Simulation summary

When an O atom (bonded to 1 In, 1 Ga and 2 Zn; 2.78 Å from the defect) at an O vacancy holding two H (charge +2; as one H on metal and a hydroxyl; the missing O was bonded to 1 In, 1 Ga and 2 Zn; nearest metals Ga at 1.8 Å, Zn at 2.1 Å, In at 2.3 Å, Zn at 2.5 Å and Zn at 3.3 Å) in amorphous InGaZnO4 generated with a cooling rate of 270 K/ps is calculated with r²SCAN (remark: such values missed their lab check; a learned potential made the glass; the sign means little, as η is near 1), the quadrupole coupling C_Q of ¹⁷O is 2.99 MHz and the field-gradient asymmetry η is 0.90.